PBE run on CuAl3 (space group P4/mmm) finished: volume per atom = 15 Å^3/atom
PBE run on Ti6GaPb (space group #187), under uniaxial strain of +3% in the [11-20] direction finished: volume per atom = 18 Å^3/atom